Computed values

When tetragonal rutile VO$_2$ is calculated with PBE+U, the mean density of states in a window of roughly ±0.2 eV centred on E$_F$ is 0.597 states/eV per atom, the spin polarization near the Fermi level is 100 % and the maximum local spin moment is 1.175 μ_B.
When shandite-type Ni$_3$In$_2$S$_2$ is calculated with DFT (PBE), the calculated band gap is 0.0 eV.
When Zn2SSe (space group Cm) is calculated with DFT (PBEsol), the volume is 21 Å³/atom.
We ran DFT (PBE) on MoRu (space group R-3m) and found that its volume is 15 Å³/atom.
We ran PET-MAD-S 1.6 (machine-learned potential) on TiNbAlC (space group P$\bar{3}$m1, No. 164) (+1.5% (0001) biaxial strain) and found that its volume is 15 Å³/atom.
We ran revPBE on a sheet of Sn3SSe5 and found that its hole eff. mass (directional harmonic avg.) is 0.399 m_0.
When Nb$_2$VN$_3$ (space group C2/m, No. 12) is calculated with LAK, the calculated band gap is 0.0 eV.
When cubic perovskite SrTiO$_3$ (-1% [001] uniaxial strain) is calculated with DFT (PBE), the strain energy E$_s$ is 1.142 meV atom⁻¹ and the applied uniaxial stress (σ > 0 for tension) is -2.827 GPa.